the reaction Al(dmap)Cl2* → AlCl2* + dmap* on Al-terminated NiAl(100), dmap: 1-dimethylamino-2-propoxide by harmonic transition-state theory on optB88-vdW//rev-vdW-DF2 (remark: the same calculation in rev-vdW-DF2 missed its lab check on barriers; only an estimate, as no saddle converged; further bonds break past the saddle) → log10 of the forward rate constant in s⁻¹ (200 °C) -0.3, log10 of the forward rate constant in s⁻¹ (300 °C) 2.2, log10 of the forward rate constant in s⁻¹ (400 °C) 4.0, log10 of the backward rate constant in s⁻¹ (300 °C, per site at unit coverages) 3.3, log10 of the reaction probability per collision from the gas (300 °C) 0.0
monoclinic ZrO₂ [P2₁/c, #14], substitutional As on the O site, at the O site with 4 Zr neighbors (average distance 2.21 Å), spin moment 0 μB in the +5 charge state and 1 μB in the +4 charge state, with the +5 charge state in a metastable structure by HISS (remark: it has rearranged away from the named sites; one charge is never the lowest (negative U); an unsure charge correction; the carrier changes its orbital on the way; one vibration describes it poorly; the host also self-traps holes; such barriers missed their lab check, and real ones can be far lower) → classical capture barrier from the configuration-coordinate curves (hole capture at charge +4) 0.11 eV, Marcus capture barrier (hole capture at charge +4) 0.00 eV
diamond cubic Si [Fd-3m], Pt on Si's site next to S on Si's site, charge -1, spin 1/2, about Cs symmetry, nucleus: Si with 4 Si at 2.36 to 2.39 Å, 4.03 Å from the atom with the most spin, mean of 2 alike by DD-PBE0 on HSE06 geometries (remark: this charge is never the stable one) → net spin on the atom (in its Voronoi cell) 0.017 electrons
the aqueous oxidation of the Si-Si bond of SiH2F-SiH3 (a cluster model of silicon) by H2O2 with HCl, 3 further explicit waters, etchant at 1 mol/L, its parts already together, one-step oxidation by ωB97M-V/C-PCM//B3LYP-D4 (remark: this method missed its lab check) → Gibbs energy barrier at 25 °C (largest rise from the reactants or any minimum reached first) 102.1 kJ/mol, log10 of the Eyring rate per bond in s⁻¹ (25 °C, 1 mol/L of preassociated etchant) -5.1
a shorted capacitor of polar (Pca21) Hf0.5Zr0.5O2 (001) between W(110) electrodes, 8 cation planes thick, ordered alloy, bcc W strained to fit the film, abrupt single-domain model, polarization counted from cubic fluorite, with Mg in place of all the outermost cations and 1 O removed for each outermost cation at its top interface, polarized away from the top interface by PBEsol on r2SCAN+rVV10 geometries (remark: not checked against measurements; the film became distorted at an interface) → shift of the top interface's electron barrier from the stoichiometric interface's 1.08 eV
Si₄O₅N₂-covered Si(001), Si atom (bonded to 1 F at 1.58 Å, 2 O at 1.64 to 1.65 Å and 1 N at 1.75 Å; bonded to the added F; 2.4 Å into the amorphous Si4O5N2 from the interface) at an O vacancy with added F (charge 0; spin moment 1 μB; 2.1 Å into the amorphous Si4O5N2 from the interface) in a stack by r2SCAN ΔSCF on HSE06 geometries (remark: atoms' shifts narrowly missed their lab check; one small model of the interface; the mean of any spin-split line; the frozen core made Si's shifts 12% too large in test molecules; includes this model's interface dipole) → core-level Si 2p binding-energy shift (relative to the mean line inside the Si without the defect) 4.44 eV
GaN, B–Sc defect pair (B_{Ga}–Sc_{Ga}), charge +1, Cs symmetry, local vibrational mode: the 8th highest of 8, in a phonon gap by r2SCAN (remark: its lab check passed, but had no case like this) → isotope shift of the harmonic wavenumber (¹⁰B in place of ¹¹B at the defect's B) 3.7 cm-1
alpha-cristobalite SiO₂ (101) surface, single silanol coverage 4.9 /nm², reaction O-Sb(OEt)2* → O-Sb(OH)(OEt)* + CH2=CH2 (alkene elimination; following O-H* + Sb(OEt)3 → O-Sb(OEt)2* + EtOH; the grafted Sb is bonded to one O of the surface), 1.63 nm² surface cell by RPBE//r2SCAN+rVV10 (remark: not checked against measurements) → activation barrier 2.02 eV, reverse barrier (from the adsorbed products) 1.49 eV
GaAs, S–Zn defect pair (S_{As}–Zn_{Ga}), most favourable atomic arrangement for each defect charge by HSE06 → relaxation volume (charge 0) -4.4 Å³, slope of the formation energy with tensile biaxial strain in the (001) plane (charge 0) 23 meV/%, slope of the formation energy with tensile strain under uniaxial stress along [110] (charge 0) 11 meV/%
atomic Si on the Pd(111) surface, 1.7 Si atoms/nm², most stable site by rev-vdW-DF2 → height of Si above the clean surface's top atoms 1.62 Å, distance from Si to the nearest Pd 2.29 Å, Bader charge of Si 0.94 e
Zn2SnO4 (P4122) with Ce on 3.12% of the Zn sites (7.7×10²⁰ cm⁻³), periodic array of neutral dopants, site beside 4 O, at the undoped r2SCAN lattice, no spin-orbit coupling by r2SCAN (remark: not checked against measurements; the relaxation didn't fully converge) → Fermi level above the conduction band edge (undoped host with as many electrons in jellium) 0.969 eV
ordered Hf₀.₅Zr₀.₅O₂ [Pc, #7], N–Sr defect pair (N_{O}–Sr_{Hf}), polar orthorhombic phase, Hf and Zr in alternate (001) planes, charge 0, spin 1/2, on the O site with 2 Hf and 1 Zr at a mean 2.11 Å, about C1 symmetry, nucleus: Zr with 6 O at 1.99 to 2.26 Å and 1 N at 2.19 Å, 2.19 Å from the atom with the most spin by HSE06 (remark: the isotropic part lacks core polarization) → axial ⁹¹Zr hyperfine coupling b (A∥ = a + 2b) 0.56 MHz
bare Pt(111), surface Pt atom (bonded to 9 Pt, and to C of the adsorbate; 0.1 Å above the adsorbate-free surface's top heavy atom; one of 5 alike) beside the adsorbed product of the step W(CO)5* → W(CO)4* + CO* (earlier: W(CO)6 dissociates at its bond to CO), coverage 0.94 per nm² by r2SCAN+rVV10 (remark: the program warned about the relaxation's electronic state; the product may have lower forms) → shortest bond length Pt-Pt 2.71 Å, longest bond length Pt-Pt 2.88 Å, bond length Pt-C (to the adsorbate) 2.08 Å
(0001)-oriented α-Al₂O₃ with its surface hydroxylated to 15.3 bridging OH per nm², N atom (in a molecule with no bond to the surface; bonded to 2 C and Hf; one of 4 alike) of intact adsorbed Hf(NEt2)4, coverage = 0.73/nm2 by PBEsol ΔSCF on r2SCAN+rVV10 geometries (remark: its lab check passed, but had no case like this) → core-level N 1s binding energy (from the vacuum level of the adsorbate-free surface, calibrated to one measured line) 402.05 eV
cubic BN (F-43m) with a 3.12% Se fraction on the N sublattice (2.7×10²¹ cm⁻³), neutral dopants in a periodic supercell, undoped r2SCAN lattice parameters, without SOC by HSE06 on r2SCAN geometries (remark: not checked against measurements) → shift on doping of the lowest level into which the conduction band edge splits -0.636 eV, spectral weight of the lowest level into which the conduction band edge splits 32 %, shift on doping of the second-lowest level into which the conduction band edge splits -0.174 eV, spectral weight of the second-lowest level into which the conduction band edge splits 66 %
MgO, N–Ti defect pair (N_{O}–Ti_{Mg}), most favourable atomic arrangement for each defect charge by r2SCAN (remark: not checked against measurements) → transition level above valence band (0/-1) 5.44 eV, pressure coefficient of the transition level's height above the valence band (0/-1) 24 meV/GPa, pressure coefficient of the transition level's depth below the conduction band (0/-1) 37 meV/GPa
short-circuited Pt(001)/BaTiO₃(001)/Pt(001) capacitor with a tetragonal P4mm film, 17 cation planes thick, ending in TiO2, fcc Pt strained to fit the film, abrupt single-domain model, with Sn in place of all the outermost cations at its top interface, polarized toward the top interface, reached by spontaneous reversal from the opposite polarity by PBEsol with a finer k-mesh on r2SCAN+rVV10 geometries (remark: the same calculation in HSE06 missed its lab check) → electron barrier (interface that the polarization points away from) 0.34 eV, electron barrier (interface that the polarization points toward) 1.35 eV, hole barrier (interface that the polarization points away from) 1.51 eV, hole barrier (interface that the polarization points toward) 0.50 eV
hexagonal TaSi₂ [P6₂22, #180], freestanding (10-10) thin film (t = 0.78 nm), atomic layers: 11, termination: Si on both faces, as-cut spacing to next Si layer: 0.66 Å, temperature: 300 K, transport direction: [1-210] by PBEsol on rescaled r2SCAN geometries (remark: not checked against measurements) → ballistic conductance per width 2.93 G₀/nm, ballistic conductance per cross-sectional area 0.291 ×10¹⁵ S/m², ratio to the bulk's ballistic conductance per area 0.778, ratio to the bulk's conductivity (at the same constant relaxation time) 0.475
antiparallel bilayer of Bi2Te3 sliding from AbCaB CbAcB to AbCaB AcBaC stacking, site order: bottom to top, uppercase = anion by HSE06-D3(BJ) on r2SCAN+rVV10 geometries (remark: not checked against measurements) → change in the electrostatic potential step (vacuum above minus below) -90.5 mV, switchable 2D polarization (half the magnitude of the change in the vertical dipole per area) 0.401 pC/m
non-crystalline In–Ga–Zn oxide with [In]:[Ga]:[Zn] = 1:2:1, O atom (neighbours Ga at 1.84 Å (which has 4 O), Zn at 1.93 Å (4 O), Zn at 1.96 Å (4 O)), sample 8, generated by quenching, no defect introduced, smeared by 1 eV, energy axis anchored to the peak position measured for ZnO by r2SCAN with a full core hole (remark: such values missed their lab check; a learned potential made the glass) → onset of the O K-edge absorption (where the cross-section reaches 0.25 Mb) 532.23 eV, centroid of the O K-edge absorption (over 528 to 548 eV) 538.64 eV, peak energy of the O K-edge absorption (1st of 3 peaks) 534.1 eV, peak energy of the O K-edge absorption (2nd of 3 peaks) 537.4 eV, peak energy of the O K-edge absorption (3rd of 3 peaks) 547.2 eV
β-Si3N4(0001) with 6.0 F and 6.0 NH per nm², after adsorbing 4.0 HF per nm², reaction HF(g) → HF(surface, split or whole), 1.50 nm² cell by r2SCAN+rVV10 (remark: not checked against measurements; a rebuilt layer, which a real surface needn't reach) → mean reaction energy (from 2.7 per nm² up to this coverage) -0.97 eV
Br adsorbed on clean Nb(110), coverage 9.8 nm⁻², 0.92 nm² surface cell by r2SCAN+rVV10 (remark: this method missed its lab check on level shifts) → work function 4.04 eV, change in work function from the unmodified surface -0.66 eV
the Σ3 (111)[1-10] symmetric tilt grain boundary in fcc Ag, pulled along its normal at 0 K with the lateral lattice held, 12-site bicrystal 2.9 Å across at its narrowest with boundaries 14 Å apart, 450 eV cutoff, strain counted from the clean bicrystal's length by r2SCAN (remark: not fully relaxed) → radius of the largest void, to the nearest nucleus (at 24% strain) 2.9 Å, largest lateral slip between neighbouring atoms (at 24% strain) 0.2 Å
the second transition state in the aqueous cleavage of the Ge-O bond of Ge(OH)3-OGe(OH)3 (a cluster model of GeO2) by OH⁻, 2 further explicit waters, etchant at 1 mol/L, associative path; at this point: Ge-O breaks by B3LYP-D4/C-PCM → Ge-O distance (bond to the leaving group) 2.529 Å, magnitude of the imaginary frequency 89 cm-1